According to r2SCAN+rVV10//rev-vdW-DF2, the reaction NH* + O* → OH* + N* on Si-terminated hexagonal MoSi2(10-11) (remark: not checked against measurements) has a Δ_rE for separately adsorbed species of 0.89 eV.
At the r2SCAN+rVV10 level, the reaction O-H* + MoOCl4 → O-MoOCl3* + HCl at a full inhibitor layer of acetylacetone (enol) (bound by Hacac + OH* → C5H7O2* + H2O; 3.6 per nm²) on a-Al2O3 with an OH site density of 7.2 sites/nm² (1.11 nm² cell) (remark: not checked against measurements; a product has no bond to the surface, and might desorb; one patch of a glass that a learned potential made; the slab has a lower form) shows an adsorbed-product state energy with respect to the isolated reactants of 1.00 eV and an energy of the separated products relative to the separated reactants of 0.09 eV.
At the r2SCAN on r2SCAN+rVV10 geometries level, the reaction Si-Si + HF → Si-F + H-Si of one molecule with one Si-Si bond in glassy SiO_x at x = 1.5 (Si44O66 structural model) (mean over 3 typical bonds) (remark: the same calculation in r2SCAN+rVV10 missed its lab check on reaction energies; the glass is a bond-switching model) shows a net reaction energy E_rxn (reference: molecule in vacuum and empty glass matrix, negative values favorable) of -0.62 eV.
At the optB88-vdW//rev-vdW-DF2 level, CH3CN* → CH2CN* + H* on Mo(110) (remark: not checked against measurements) shows a Δ_rE for separately adsorbed species of 0.26 eV.
According to rev-vdW-DF2//r2SCAN+rVV10, the reaction O-H* + O-ZnEt* → (O)2Zn* + C2H6 (later ligand exchange; following O-H* + ZnEt2 → O-ZnEt* + C2H6; the grafted Zn is bonded to one O and one OH of the surface) on OH-covered bixbyite In2O3(111), bridging OH site density 3.4 per nm² (1.78 nm² cell) (remark: not checked against measurements; may be largely strain) has a ΔE to the non-interacting products (reaction energy) of 1.22 eV, an E_rxn, adsorbed final state, no desorption of 1.03 eV and a desorption energy of the gaseous product of 0.19 eV.
At the RPBE//rev-vdW-DF2 level, RuO4* → RuO3* + O* on Ru(10-11) (remark: this method puts whole depositions too far uphill) shows a Δ_rE for separately adsorbed species of -0.39 eV.
At the rev-vdW-DF2 level, the reaction hfac* + O* → CF3C(O)CC(CF3)O* + OH* on Rh(211) (hfac: hexafluoroacetylacetonate) (remark: not checked against measurements) shows a Δ_rE for separately adsorbed species of 0.21 eV.
According to rev-vdW-DF2, the reaction CH3NC(CH3)(O)NCH3* → CH3NC(CH3)(O)NCH2* + H* on Co(0001) (remark: not checked against measurements) has a Δ_rE for separately adsorbed species of -0.15 eV.
At the optB88-vdW//r2SCAN+rVV10 level, the reaction N-H* + SiMe3(NHSiMe3) → N-SiMe3* + SiMe3(NH2) (SiMe3(NHSiMe3) = hexamethyldisilazane) on amorphous Si3N4 surface with 4.3 NH2 nm⁻² and 4.3 NH nm⁻² (1.16 nm² cell) (remark: not checked against measurements; its edge-sharing tetrahedra may be unusually reactive; one patch of a glass that a learned potential made; the slab has a lower form) shows an adsorbed-product state energy with respect to the isolated reactants of -1.21 eV, an energy of the separated products relative to the separated reactants of -0.26 eV and a desorption energy of the gaseous by-product of 0.94 eV.
At the rev-vdW-DF2 level, the reaction AlH(CH3)2Cl* → AlH(CH3)2* + Cl* on Al/Ir-terminated IrAl(110) (remark: this method puts whole depositions too far uphill; a bond is so stretched that an adsorbate may be little more than its pieces) shows a Δ_rE for separately adsorbed species of 0.23 eV.
According to RPBE//r2SCAN+rVV10, the reaction C2H4(g) → C2H4* (addition to dangling bonds; one C atom bonds to each site) at two neighbouring rebonded atoms at a step's foot (bare Si and bare Si) on bare Si(001)-(2×1) surface with rebonded SB steps (4.73 nm² cell) (remark: not checked against measurements; a structure isn't fully relaxed; its electronic state is in doubt; the steps were kept buckled, though a level form with spins is lower in some methods) has a reaction energy ΔE, separated reactants → product of -1.79 eV.
According to optB88-vdW//rev-vdW-DF2, the reaction CH3CH(CH3)NCH(O)CHNCH(CH3)CH3* → iPr-dad* + O* on Ni(111) (iPr-dad: 1,4-diisopropyl-1,4-diazabutadiene) (remark: not checked against measurements) has a Δ_rE for separately adsorbed species of -0.95 eV.
According to rev-vdW-DF2, F atom transfer from adsorbed Al(CH3)F2 to the Al-terminated Al3Ti(110) surface, leaving Al(CH3)F* (remark: this method puts whole depositions too far uphill) has a Δ_rE for separately adsorbed species of 0.47 eV.
According to rev-vdW-DF2, Mo(NH2)F5* → Mo(HF)(NH)F4* on the Mo/N-terminated β-Mo2N(001) surface (remark: this method puts whole depositions too far uphill; a bond is so stretched that an adsorbate may be little more than its pieces) has a Δ_rE for separately adsorbed species of 1.09 eV.
At the RPBE//rev-vdW-DF2 level, C2H4* + O* -> CH2CH* + OH* on Cu (111) (remark: not checked against measurements) shows a Δ_rE for separately adsorbed species of 0.24 eV.
At the rev-vdW-DF2//r2SCAN+rVV10 level, the reaction [C2H5O]* + MoCl5 → Cl* + [C2H5O]MoCl4 at a full inhibitor layer of ethanol (bound by EtOH + OH* → C2H5O* + H2O; 4.7 per nm²), less one molecule per cell, on amorphous Ta2O5 with 4.7 OH per nm² (1.27 nm² cell) (remark: not checked against measurements; in the adsorbed product the ligand only bridges to the surface; one patch of a glass that a learned potential made; the slab has a lower form) shows an adsorbed-product state energy with respect to the isolated reactants of -1.09 eV.
According to r2SCAN+rVV10, the etch step (*Ge)(*GeF)(*Si)SiF + F(g) → (*Ge)(*Si)SiF2 + *GeF• (F• breaking the Si-Ge dimer bond, from the Si side) on (100)-(2×1) Si0.5Ge0.5 with one F on each dimer atom (at a site where one Si atom starts bonded to F at 1.59, Si at 2.36, Ge at 2.39, Ge at 2.47 Å, 1.22 nm² cell) (remark: not checked against measurements; one random arrangement of the alloy) has a ΔE_rxn (separated reactants → product) of -4.57 eV.
According to optB88-vdW//r2SCAN+rVV10, the reaction HfI4 → HfI4* (between the inhibitors) at a full inhibitor layer of (dimethylamino)trimethylsilane (bound by SiMe3(NMe2) → SiC5H14N* + ½ H2; 2.0 per nm²) on bare W(110) (1.48 nm² cell) (remark: not checked against measurements; other bonds change too; the inhibitors move aside, over an unknown barrier) has an adsorbed-product state energy with respect to the isolated reactants of -2.33 eV.
At the RPBE//rev-vdW-DF2 level, the reaction COH* → CO* + H* on Sc/Si-terminated ScSi(010) (axes c < a < b) (remark: not checked against measurements; the program warned about an electronic state) shows a Δ_rE for separately adsorbed species of -1.55 eV.
According to rev-vdW-DF2//r2SCAN+rVV10, the reaction HfCpCl3 → C5H4Cl3Hf* + H* (by C-H scission, with the H going to the surface's N; HfCpCl3 = trichloro(cyclopentadienyl)hafnium) on bare TiN(100) (1.16 nm² cell) (remark: not checked against measurements) has an adsorbed-product state energy with respect to the isolated reactants of -1.27 eV.
At the ωB97M-V//r2SCAN+rVV10 level, the ligand transfer O* + Htfac → O-H* + tfac* (tfac = trifluoroacetylacetonate), which hands tfac to a top Si atom (originally bonded to 4 O) on amorphous SiO2 with 1.4 free OH per nm² (1.45 nm² cell) (remark: not checked against measurements; one patch of a glass that a learned potential made; other bonds change too; the site is in a strained three-membered ring; the surface is metastable, as it has a lower form) shows a ΔE_rxn (separated reactants → product) of -1.47 eV.
At the r2SCAN+rVV10//rev-vdW-DF2 level, the ligand-loss step Al(N(CH3)2)Cl_ads → AlCl_ads + N(CH3)2_ads on the Al/Co-terminated CoAl(110) slab (remark: this method puts whole depositions too far uphill; the slab's lower magnetic state isn't used) shows a Δ_rE for separately adsorbed species of -0.02 eV.
According to RPBE//rev-vdW-DF2, the reaction Ti(CH3)* + H* → Ti* + CH4* on Si-terminated C54-TiSi2(111) (remark: this method puts whole depositions too far uphill) has a Δ_rE for separately adsorbed species of -0.21 eV.
According to r2SCAN+rVV10//rev-vdW-DF2, SiClCH2CHCH2* ⟶ SiCH2CHCH2* + Cl* at the Si-terminated (011) facet of PtSi (lattice constants b < a < c) (remark: not checked against measurements) has a Δ_rE for separately adsorbed species of -0.25 eV.
According to HSE06-D3(BJ)//r2SCAN+rVV10, the reaction Ga (adatom) + Si (top layer) → Ga (top layer) + Si (adatom) (an adatom's exchange into the top layer) on clean Si(001)-2×1, strained by +1.5% in its plane (2.44 nm² cell) (remark: not checked against measurements; a bare dimer is flat rather than buckled in some state; on this stretched face a flat dimer may be lower) has a reaction energy of 0.50 eV and a reaction energy for forming the product at the most favorable site found of 0.05 eV.
According to optB88-vdW//rev-vdW-DF2, the decomposition SiF3* → SiF2* + F* over MnP-structured RhSi (011), Si termination, axes b < a < c (remark: not checked against measurements) has a Δ_rE for separately adsorbed species of -0.34 eV.
According to RPBE//rev-vdW-DF2, the Al–I scission step Al(C5H7O2)I* → Al(C5H7O2)* + I* (C5H7O2 = acetylacetonate) on Al/Ni-terminated NiAl(110) (acac: acetylacetonate) (remark: this method puts whole depositions too far uphill) has a Δ_rE for separately adsorbed species of -0.04 eV.
According to r2SCAN+rVV10, the reaction MoCl5 → MoCl4* + Cl* at a full inhibitor layer of bis(dimethylamino)dimethylsilane (bound by SiMe2(NMe2)2 + 2 H* → SiC4H13N* + C2H7N; 2.0 per nm²), less one molecule per cell, on a-WO3 with 4.1 OH/nm² (W native oxide model) (1.46 nm² cell) (remark: not checked against measurements; one patch of a glass that a learned potential made) has an adsorbed-product state energy with respect to the isolated reactants of -1.35 eV.
At the optB88-vdW//rev-vdW-DF2 level, the reaction Ir(C2H5)F5* → Ir(C2H4)F5* + H* on Ir(111) (remark: this method puts whole depositions too far uphill) shows a Δ_rE for separately adsorbed species of -0.32 eV.
At the rev-vdW-DF2 on r2SCAN+rVV10 geometries level, the reaction Si-CH3 + NH3 → Si-NH2 + CH4 of one molecule with one Si-CH3 bond in hydrogenated amorphous silicon-carbon alloy (a-SiC:H) with 42 at.% H (model composition Si40C44H60) (mean over 3 typical bonds) (remark: the same calculation in r2SCAN+rVV10 missed its lab check on reaction energies; the glass is a bond-switching model) shows an E_products − E_reactants (free molecule and empty glass as reactants, byproduct removed to the gas phase) of -0.68 eV.
According to r2SCAN+rVV10//rev-vdW-DF2, the dissociation of adsorbed CH2NH into adsorbed CHNH and H on Ni/Si-terminated NiSi(010) (b < a < c setting) (remark: not checked against measurements) has a Δ_rE for separately adsorbed species of 0.29 eV.
According to rev-vdW-DF2, SiI3CH2CHCH2* → CH2CHCH2* + SiI3* on Ni-terminated δ-Ni2Si(100) (lattice parameters b < a < c) (remark: not checked against measurements) has a Δ_rE for separately adsorbed species of -1.24 eV.